Calculated properties

PBEsol gives YAuS2 (P2/m) a ΔH_f of -1.26 eV/atom.
r2SCAN+D3(BJ) predicts that TiSn5In2O2 (I4/mmm) has a ΔH_f of -0.35 eV/atom.